Compound & Case & Method & Separation between the oxygen atom and each of its 4 nearest aluminum atoms [Å] & Harmonic oxygen–aluminum stretch constant for the 4 closest aluminum atoms [eV/Å²] & Separation between the oxygen atom and each of its 6 nearest arsenic atoms [Å] & Harmonic oxygen–arsenic stretch constant for the 6 closest arsenic atoms [eV/Å²] \\
\hline
AlAs & interstitial O, charge -2 & r²SCAN & 1.97 & 1.8 & 2.99 & 2.6 \\